Simulation summary

- (001)-oriented Pt surface, film 21.8 angstroms in thickness: PBEsol vacuum work function 5.75 eV [lab value: Pt (Fm-3m): work function 5.7 eV]
- ScTaS6 (Pm), atomically thin sheet, 1-layer slab: r2SCAN (remark: doubtful) vacuum work function 4.39 eV
- NbS2, neutral V_Nb in a sheet, 36-atom simulation cell: PBEsol vacuum work function 6.12 eV
- (110)-oriented Hf3C2N surface (I4/mmm), film 9.1 angstroms in thickness: PBEsol vacuum work function 3.37 eV
- (100)-oriented CuZnAl4 surface (I422), film 6.2 angstroms in thickness: PBE vacuum work function 4.32 eV
- (010)-oriented MoP2 surface (Cmc2_1), film 5.6 angstroms in thickness: r2SCAN vacuum work function 4.91 eV
- HfAl, (11-20) slab, approx. thickness 8 Å, Mn instead of the outermost Al: PBE vacuum work function 3.35 eV
- VNbN2 (P-6m2), (11-20) surface, 8.5 Å film: LDA (remark: doubtful) vacuum work function 3.91 eV
- (0001)-oriented Cu3Sn surface (P6_3/mmc), film 4.3 angstroms in thickness: PBEsol+D3 vacuum work function 4.49 eV
- (110)-oriented Fe2CoNi surface (P4/mmm), film 8.1 angstroms in thickness: LDA vacuum work function 5.15 eV
- Ir, (111) film, about 11 Å thick, with Rh for the outermost Ir: RPBE vacuum work function 4.94 eV
- VO2(R), (100) surface plane, film 6.9 angstroms in thickness: LDA (remark: doubtful) vacuum work function 5.95 eV [lab value: VO2 (P21/c): work function 4.81 eV]